Q: What does GGA-PBEsol give for the band of the C-H stretch of CH2 bonded to C and N (the higher in wavenumber of 2 such; 3 modes per cell) at the reacting site after the step Si-H* + Hf(NEtMe)4 → Si-Hf(NEtMe)3* + HNEtMe on H-terminated Si(111) (one H per surface Si atom) (slab model with a cell area of 1.2 nm²) (remark: not checked against measurements; the product may have lower forms)?
A: The IR band intensity per simulation cell (electric field along the surface normal) is 3.2 km/mol.

Q: What does rev-vdW-DF2 give for the band of the scissor of NH2 bonded to Mo (one mode per cell) at the reacting site after the step O-MoCl4* + NH3 → O-MoCl3(NH2)* + HCl (earlier: MoCl5 binds at O-H and loses Cl as HCl) on α-cristobalite SiO₂(101) with a single-silanol density of 4.9 nm⁻² (slab model with a cell area of 1.6 nm²) (remark: not checked against measurements; the product may have lower forms)?
A: The IR band intensity per simulation cell (electric field along the surface normal) is 0.2 km/mol.